DFT results

t-HfO2, -1.5% biaxial strain in the (001) plane | GW (G₀W₀@PBEsol) | computed band gap E_g 6.22 eV [measured: unstrained HfO2 (phase not stated): band gap 5.93 eV]
InP (P63/mmc) | HSE06+D3(BJ) | computed band gap E_g 0.00 eV [measured: InP (phase not stated): band gap 1.35 eV (p-type layer)]